1. BiTaO4 [P-1]: r2SCAN strongest infrared line 257 cm-1, strongest infrared line's intensity 860 km/mol, total infrared intensity 9886 km/mol, highest polar longitudinal frequency 896 cm-1
2. AlC$_4$N$_2$H$_4$Br$_3$ [C2/c]: r²SCAN+rVV10 and r²SCAN strongest infrared line 294 cm-1, strongest infrared line's intensity 268 km/mol, total infrared intensity 1875 km/mol, highest polar longitudinal frequency 3208 cm-1
3. VAs$_2$O$_7$ [P2$_1$]: r²SCAN+U and HSE06 strongest infrared line 767 cm-1, strongest infrared line's intensity 1966 km/mol, total infrared intensity 12124 km/mol, highest polar longitudinal frequency 985 cm-1
4. Mg$_{14}$ZnFeO$_{16}$ [Pmmm]: r²SCAN+U and HSE06 strongest infrared line 385 cm-1, strongest infrared line's intensity 5072 km/mol, total infrared intensity 19315 km/mol, highest polar longitudinal frequency 706 cm-1